PBEsol ΔSCF on r2SCAN geometries gives an O atom (bonded to 3 Hf at 2.00 to 2.12 Å; 3.4 Å into the monoclinic HfO2(001) from the electrode's outer plane) in a stack of TaN(001)/m-HfO2(001)/TaN(001) stack (remark: atoms' shifts narrowly missed their lab check; one small model of the interface; the stack has a lower, rebuilt form; the shift's zero is unsure by a few tenths of an eV) a core-level O 1s binding-energy shift (relative to the mean line 3 to 5.5 Å from the metal in the monoclinic HfO2(001)) of -0.36 eV, an initial-state part of the O 1s shift (relative to the mean line 3 to 5.5 Å from the metal in the monoclinic HfO2(001)) of -0.46 eV and a final-state (screening) part of the O 1s shift (relative to the mean line 3 to 5.5 Å from the metal in the monoclinic HfO2(001)) of 0.10 eV.